Compound, System, Functional, Remark, "Core-level Cu 2p3/2 binding energy (from the Fermi level, calibrated to one measured line) [eV]", Core-level Cu 2p3/2 binding-energy shift (relative to the substrate's own line) [eV]
bare Cu(111), "surface Cu atom (bonded to 9 Cu, and to Ti of the adsorbate; level with the adsorbate-free surface's top heavy atom; Cu-Cu 2.48 to 2.56 Å, Cu-adsorbate Ti 3.09 Å; one of 2 alike) beside the adsorbed product of the step Ti(NMe2)3* → Ti(NMe2)2* + NMe2* (earlier: Ti(NMe2)4 dissociates at its bond to NMe2), coverage 1.14 per nm²", PBEsol ΔSCF on r²SCAN+rVV10 geometries, "its lab check passed, but had no case like this; the product may have lower forms", 932.53, -0.28